Computed values

one Si atom on free-standing monolayer 1H-MoS$_2$ lacking two S atoms, one from each face and as near each other as possible was studied in rev-vdW-DF2 on r2SCAN+rVV10 geometries (remark: r2SCAN+rVV10 missed the one such barrier measured; bonds of the sheet break open; only between two bound sites, not for getting free; assumes that the spin changes freely; partly strain, at r2SCAN+rVV10's lattice constant), where its barrier to pass through the sheet from where it lands equals 2.75 eV.
an O vacancy with added H near the interface of monoclinic HfO2(001) on amorphous SiO2 (2.5 Å into the monoclinic HfO2 from interface 1) was studied in TASK (remark: one site in one model; a metastable level in HSE06; the passivant doesn't stay bonded at the defect; its depth differs with its charge; the same calculation in HSE06 missed its lab check), where its transition level above valence band of monoclinic HfO2 (+3/+2) equals 3.14 eV.
Within DFT-HSE06, a near-interfacial V_Ge center in a HfO$_2$-on-Ge(001) stack (on the Ge side, 1.8 Å from interface 1 (HfO$_2$ on the top (001) face of Ge), site with 4 Ge nearest neighbors) (remark: one site in one model; this method missed its lab check) is found to have an isotropic Ge-73 hyperfine coupling of the atom with the most spin (charge state -1) of -293.2 MHz.
an atom of hydrogen bound to the aluminum-terminated (100) face of RuAl already covered with 3.7 iodine atoms per square nanometer (cell cross-section 1.07 nm^2) was studied in r2SCAN+rVV10//rev-vdW-DF2 (remark: the same calculation in rev-vdW-DF2 missed its lab check on clean surfaces), where its formation energy (against H2(g)) equals -0.31 eV and its change in adsorption energy from the clean surface (positive if weaker) equals -0.21 eV.
Within r2SCAN on HSE06 geometries, Na$_{\mathrm{Mg}}$–N$_{\mathrm{O}}$ in Mg1 O1 (charge 0, spin 1, about C2v symmetry, nucleus: Mg with 5 O at 2.02 to 2.12 Å and 1 N at 2.22 Å, 2.22 Å from the atom with the most spin, mean of 4 alike) is found to have a quadrupole coupling eQVzz/h of ²⁵Mg of 1.20 MHz and a net spin on the atom (in its Voronoi cell) of 0.004 electrons.
The band of the antisymmetric Si-N stretch of NH bonded to two Si (one mode per cell) at the reacting site after the step N-H* + SiH3(NiPr2) → N-SiH3* + HNiPr2 on β-Si3N4(0001) with 6.0 NH2 and 6.0 NH per nm² (1.5 nm² cell) was studied in rev-vdW-DF2 (remark: the product may have lower forms), where its mean length of the stretching bonds equals 1.725 Å.
Within LAK on r2SCAN geometries, an O atom (bonded to 4 Zn; 3.71 Å from the defect) at an O vacancy holding one H (charge +1; as H on metal; the missing O was bonded to 1 Ga and 2 Zn; nearest metals Ga at 1.8 Å, Zn at 2.1 Å, Zn at 2.8 Å, Zn at 3.2 Å and Zn at 3.3 Å) in amorphous In-Ga-Zn oxide (In:Ga:Zn = 1:1:4) (remark: such values missed their lab check; a learned potential made the glass) is found to have a quadrupole coupling C_Q of ¹⁷O of -2.06 MHz.
The reaction O-H* + SiCl4 → O-SiCl3* + HCl (first ligand exchange) on chlorinated α-Al2O3(0001), with 5.1 terminal Cl and 5.1 bridging OH per nm² (1.37 nm² cell) was studied in HSE06-D3(BJ)//r2SCAN+rVV10 (remark: not checked against measurements), where its adsorption energy before reaction (negative if bound) equals -0.33 eV, its reaction energy (from the separated reactants to the separated products) equals 1.73 eV, its reaction energy (from the separated reactants to the separated products, at the best site found) equals 1.51 eV, its reaction energy (from the separated reactants to the adsorbed products, before desorption) equals 1.55 eV and its desorption energy of the gaseous product equals 0.18 eV.
An O atom (bonded to 4 In; to 3 In without the defect; 3.18 Å from the defect) at an O vacancy (charge 0; the missing O was bonded to 2 In and 1 Ga; nearest metals Ga at 1.5 Å, In at 1.6 Å, In at 2.3 Å, In at 3.2 Å and In at 3.5 Å) in amorphous In-Ga-Zn oxide (In:Ga:Zn = 10:1:1) was studied in HSE06 on r2SCAN geometries (remark: such values missed their lab check; a learned potential made the glass), where its quadrupole coupling C_Q of ¹⁷O equals 2.34 MHz.
MoO2Cl2 adsorbed on GaN(0001), with three F for every four top Ga atoms (coverage 0.95 per nm², intact) was studied in r2SCAN+rVV10 (remark: the slab has an unscreened polarization field; a bond of the surface opens), where its deformation energy of the surface equals 1.21 eV, its deformation energy of the adsorbate equals 0.60 eV, its interaction energy of the deformed adsorbate and surface equals -4.04 eV, its nonlocal dispersion term of the adsorption energy equals -0.44 eV, its zero-point energy change on adsorption equals 0.05 eV and its highest harmonic wavenumber of the adsorbate equals 932 cm-1.
A Zn atom (bonded to 4 O; 3.72 Å from the defect) at interstitial H (charge -1; as a hydroxyl; nearest metals Zn at 2.3 Å, Zn at 2.3 Å, Zn at 2.5 Å, Zn at 2.5 Å and In at 2.6 Å) in amorphous oxide of In and Zn in the atomic ratio 1:5 was studied in DFT-r2SCAN (remark: such values missed their lab check; a learned potential made the glass; it may ionize in a larger cell; metals trap two of the electrons, and in HSE06 such forms are almost never as stable as charge +1), where its quadrupole coupling C_Q of ⁶⁷Zn equals 22.0 MHz and its field-gradient asymmetry η equals 0.67.
Within optB88-vdW//rev-vdW-DF2, the reaction Ru(C2H5)Cp(CO)2* → Ru(CH3CH)Cp(CO)2* + H* on Ru(10-15) precovered with 11.8 H per nm² (cell cross-section 1.69 nm^2) (remark: the same calculation in rev-vdW-DF2 missed its lab check on clean surfaces' barriers) is found to have an activation barrier from the adsorbed reactant of 0.19 eV and an energy of the transition state relative to the gas-phase reactant of -1.70 eV.